| formula | case | method | remark | conduction band minimum below the vacuum level [eV] |
|---|---|---|---|---|
| Bi<sub>3</sub>SbSe<sub>3</sub>Te<sub>3</sub> | 2D sheet | HSE06 | doubtful | 4.6 |